Simulation summary

Q: What does r2SCAN molecular dynamics give for the recoil ejection of O from the surface of rearranged form of bare monoclinic HfO2(001) (kick 25° from the outward normal at a random open azimuth to the O atom, which has 2 O-Hf bonds to the surface and is outermost, 1.06 nm² cell at 0 K, one trajectory after a recoil of 10.83 eV)?
A: The normal kinetic energy of the O atom at 5.72 fs is 6.86 eV, the normal kinetic energy of the O atom at 11.59 fs is 4.03 eV, the normal kinetic energy of the O atom at 20.64 fs is 2.14 eV, the normal kinetic energy of the O atom at 31.98 fs is 1.25 eV, the normal kinetic energy of the O atom at 45.75 fs is 0.77 eV and the normal kinetic energy of the O atom at 64.02 fs is 0.55 eV.